| crystal | symmetry | system | method | remark | ΔE_sub [eV] |
|---|---|---|---|---|---|
| Sc10Sb3As3 | P-62m, hexagonal | P substitutional on As (PAs), substituted fraction x = 1/6 | PBEsol | - | -0.09 |
| SiGe | Pmmn, orthorhombic | Bi substitutional on Si (BiSi), substituted fraction x = 1/16 | WC | doubtful: it includes the strain energy of another functional's geometry | 1.30 |
| NbCu3S3Se | R3m, rhombohedral | Mg substitutional on Cu (MgCu), substituted fraction x = 1/12 | r2SCAN+rVV10 | doubtful: it includes the strain energy of another functional's geometry | -0.21 |
| Ga3AlPAs3 | Pc | Be substituting for Al, 1 in 4 | HSE06 | - | 1.11 |
| Cu3Au-type Ir3Ti | - | Rh substitutional on Ti (RhTi), substituted fraction x = 1/8 | MS-B86bl | - | 3.35 |
| chalcopyrite copper gallium selenide | - | Tl substitutional on Ga (TlGa), substituted fraction x = 1/8 | AM05 | doubtful: it includes the strain energy of another functional's geometry | 1.18 |
| pilsenite (Bi4Te3) | R-3m, rhombohedral | Pt substitutional on Bi (PtBi) (6-fold site), substituted fraction x = 1/16 | SOGGA | - | 0.71 |
| Al8WHf3 | R3m, rhombohedral | Sn substitutional on Al (SnAl) (site 2 of 4), substituted fraction x = 1/32 | r2SCAN | - | 1.72 |
| AgMgSe2O6 | C2/m, monoclinic | Bi substitutional on Se (BiSe), substituted fraction x = 1/6 | PET-OMat-S (machine-learned potential) | - | 0.95 |
| Pt2EuSi2 | C2/m, monoclinic | Sb substitutional on Si (SbSi), substituted fraction x = 1/12 | PET-OMat-S (machine-learned potential) | - | 0.79 |
| RhYMg | Pnma, orthorhombic | Ag substitutional on Mg (AgMg), substituted fraction x = 1/8 | r2SCAN+SOC | doubtful: it includes the strain energy of another functional's geometry | 0.26 |
| Ga3InZn4Ca2 | C222, orthorhombic | Li substitutional on Zn (LiZn) (site 1 of 3), substituted fraction x = 1/12 | PBEsol | - | 0.16 |
| Ni2LaBaAs2 | P-3m1, trigonal | Sn substitutional on As (SnAs), substituted fraction x = 1/8 | SevenNet-0 (machine-learned potential) | - | 1.29 |
| VNb2CN2 | P3m1, trigonal | S substitutional on C (S_{C}) (6-fold site), substituted fraction x = 1/8 | PBEsol | - | 1.25 |
| CdP2 (cadmium diphosphide) | Pna2_1, orthorhombic | Ir substitutional on Cd (IrCd), substituted fraction x = 1/16 | r2SCAN | - | 1.24 |
| BiSn2Pd9 | P4/mmm, tetragonal | Pb substitutional on Sn (PbSn), substituted fraction x = 1/4 | PBEsol | - | 0.98 |